First-principles data

1. La3AlGe (No. 12): DFT (r2SCAN) magnetization 0.078 T, DOS spin polarization at EF 48 %
2. Ni15CuSb4 (No. 123): DFT (r2SCAN) magnetization 0.060 T, DOS spin polarization at EF -10 %